First-principles data

| crystal | space group | method | remark | heat of formation [eV/atom] |
|---|---|---|---|---|
| Ta5Nb | #123 | DFT (PBEsol) | - | 0.00 |
| SrPbF6 | #148 | DFT (r2SCAN) | - | -2.91 |
| BiSb3In4O12 | Pm | DFT (PBEsol) | - | -1.40 |
| Ni2HfAs2 | #164 | LAK | doubtful: it includes the strain energy of another functional's geometry | -0.52 |
| Fe2Sb2O7 | #12 | rMS-RPBEl | not the ground state; doubtful: it includes the strain energy of another functional's geometry | -0.99 |
| TiMo5Si4 | #123 | DFT (r2SCAN) | - | -0.11 |
| ordered Zr3Se0.5S1.5 | #38 | r²SCAN+rVV10 | - | -1.43 |
| Zr2CuP | #38 | DFT (PBEsol) | - | -0.92 |
| K3Au2I | #123 | hybrid DFT (HSE06) | doubtful: it includes the strain energy of another functional's geometry | -0.66 |
| La4P3Se | #139 | DFT (PBEsol) | - | -1.73 |
| YLu5Al2O2 | #139 | MACE-MPA-0 (machine-learned potential) | - | -1.41 |
| InAsS4 | #82 | DFT (PBEsol) | - | -0.21 |